Task: estimate the r²SCAN+rVV10 result for a Rb2HOBr(010) slab [P2_1/m, No. 11] (4.4 Å film).
Answer: ionization potential 4.9 eV

Q: What does GGA-PBEsol give for a BiGaO3(001) slab [P2_1/c, No. 14] (15.1 Å film)?
A: The ionization potential is 5.8 eV.

Q: What does r²SCAN give for a Cd4HgS4Te(010) slab [Cm, No. 8] (6.3 Å film)?
A: The ionization potential is 5.8 eV.

Q: What does HSE06 give for a NaCdPS4(100) slab [I-4, No. 82] (12.8 Å film)?
A: The ionization potential is 6.8 eV.

Task: estimate the r²SCAN+rVV10 result for a sheet of Pb2HgO2Cl2 [C2/m] (1 layer).
Answer: ionization potential 6.3 eV

Q: What does LDA give for the (11-20) surface of Cs5CuSb2 [R-3m] (9.5 Å film)?
A: The ionization potential is 1.6 eV.

Q: What does HSE12s give for a KLiCu2Br4(001) slab [I222, No. 23] (4.2 Å film)?
A: The ionization potential is 6.7 eV.

Q: What does HSE06 give for a Na2Li2SrP2(11-20) slab [R-3m, No. 166] (4.4 Å film)?
A: The ionization potential is 3.2 eV.

Task: estimate the HSE12 result for a MgGeN2(010) slab [P2_1/c, No. 14] (9.8 Å film).
Answer: ionization potential 6.4 eV

Q: What does PBEsol+D3(BJ) give for a GaAl2As3(10-10) slab [P6_3mc, No. 186] (6.9 Å film)?
A: The ionization potential is 5.2 eV.

Task: estimate the HSE06 result for the (001) surface of CaCoF4 [I41/a] (5.5 Å film).
Answer: ionization potential 7.4 eV

Task: estimate the GGA-PBEsol result for a MgMn2F6(0001) slab [R-3, No. 148] (20.3 Å film) (remark: doubtful: the cell's symmetry or starting geometry may have kept it from a lower structure).
Answer: ionization potential 6.3 eV